Calculated properties

Task: estimate the DD-r2SCAN result for Ge incorporated on the Si sublattice complexed with a vacancy on the O sublattice (Ge_Si–V_O) in alpha-quartz silica (lowest-energy configuration for each charge state) (remark: not checked against measurements).
Answer: relaxation volume (charge 0) -7.3 Å³, slope of the formation energy with tensile biaxial strain in the (001) plane (charge 0) 30 meV/%, slope of the formation energy with tensile strain under uniaxial stress along [100] (charge 0, minimum over orientations) 2 meV/% and slope of the formation energy with tensile strain under uniaxial stress along [100] (charge 0, maximum over orientations) 33 meV/%

Q: What does r2SCAN-D4//ωB97X-D3(BJ) give for the gas-phase reaction (CH3C5H4)Rh(C6H8) + N2H4 → Rh(NH2NH)(C6H8) + CH3C5H5 (MeCpH: 1-methylcyclopentadiene, chd: 1,3-cyclohexadiene) (remark: the same calculation in ωB97M-V missed its lab check on transition metals' reaction enthalpies)?
A: The reaction enthalpy at 298 K is 134.0 kJ/mol.